Simulation summary

With r2SCAN+D3(BJ), we obtain for GaAgSSe (space group R3m) a heat of formation of -0.07 eV per atom. Calculations on VCsCl6 (space group F-43m) with DFT-PBEsol yield a heat of formation of -1.32 eV per atom. Calculations on ordered Mg0.5Zn0.5S0.875Se0.125 (space group P3m1) with BLYP (remark: doubtful: it includes the strain energy of another functional's geometry) yield a heat of formation of -1.19 eV per atom. Calculations on CdAgLaSb2 (space group P3m1) with SCAN yield a heat of formation of -0.62 eV per atom. With DFT-r2SCAN, we obtain for RuCrZrTi (space group P4mm) a heat of formation of -0.29 eV per atom. With DFT-r2SCAN, we obtain for Ir2InGa (space group P4/mmm) a heat of formation of -0.30 eV per atom. Calculations on Al3TaTi2 (space group Cmmm) with PET-OMAD-S (machine-learned potential) yield a heat of formation of -0.36 eV per atom. With DFT-PBEsol, we obtain for ScTiFeRe3 (space group R3m) a heat of formation of -0.23 eV per atom. Calculations on ZnBeSi2Sb3P (space group P1) with DFT-PBEsol yield a heat of formation of 0.00 eV per atom. With DFT-r2SCAN, we obtain for SnHgAg2S2TeSe (space group Cm) a heat of formation of -0.27 eV per atom. Calculations on SnCdCu2SeSTe2 (space group Cm) with rSCAN (remark: doubtful: it includes the strain energy of another functional's geometry) yield a heat of formation of -0.35 eV per atom. Calculations on HfMgF6 (space group C2/m) with DFT-r2SCAN (remark: doubtful: two programs disagree under PBEsol) yield a heat of formation of -4.00 eV per atom. With SevenNet-0 (machine-learned potential), we obtain for NiSrGeN (space group P4/nmm) a heat of formation of -0.51 eV per atom. With r2SCAN+D3(BJ)-ATM+SOC, we obtain for Zn2Cd2BeTe5 (space group Imm2) (remark: doubtful: it includes the strain energy of another functional's geometry) a heat of formation of -0.48 eV per atom. Calculations on CuNb4Sc (space group P4/mmm) with PET-MAD-S 1.6 (machine-learned potential) yield a heat of formation of 0.15 eV per atom. With r2SCAN+SOC, we obtain for AgSr2 (space group I4/mcm) a heat of formation of -0.17 eV per atom.